First-principles data

Compound & Symmetry & System & Theory & Calculated E$_g$ [eV] \\
\hline
ScAu$_2$Zn$_2$Ga(11-20) surface & #164 & 4.5 Å thick layer & DFT-PBEsol & 0.00 \\
Pt$_2$Pd$_2$Sn & #12 & - & hybrid DFT (HSE06) & 0.00 \\